DFT results

Compound	Space group	Functional	Result
triclinic WZn3Mg5Si3O17	P1, No. 1	HSE06	calculated smallest direct gap 4.86 eV; calculated E_g (with SOC) 4.73 eV
rhombohedral PaAgO3	R-3c, No. 167	r2SCAN	shear modulus of elasticity 45 GPa; Young's modulus E 122 GPa
Hg3ScHf5N5	P3m1	r2SCAN	mean atomic volume 14.8 Å³/atom
SbAsSe3	P21/c	HSE06+D3	mean atomic volume 25.0 Å³/atom
Sn(OH)F3	P21/m	r²SCAN+rVV10	crystallographic density D_x 4.47 g/cc; energy above the convex hull of competing phases 76 meV atom⁻¹; cohesive energy E_c 4.01 eV atom⁻¹
(110) cubic AlCuNi2 surface	Fm-3m, No. 225	r2SCAN	surface energy σ 1.97 J m-2
(211) tetragonal NbSc4Ge3 surface	I4/mcm, No. 140	LDA	surface energy σ 1.70 J m-2
Ca3MoO6	R-3	PBEsol	calculated E_g 2.67 eV